Calculated properties

TASK run on O vacancy with added H near the amorphous Al2O3/amorphous InGa3Zn2O8 interface, 1.2 Å into the amorphous Al2O3 from interface 1 (remark: one site in one model; one charge is only metastable; the defect moves or rebonds away from this site; the same calculation in HSE06 missed its lab check) finished: +1/0 CTL referenced to the VBM of amorphous InGa3Zn2O8 = 4.15 eV, +1/-1 CTL referenced to the VBM of amorphous InGa3Zn2O8 = 3.50 eV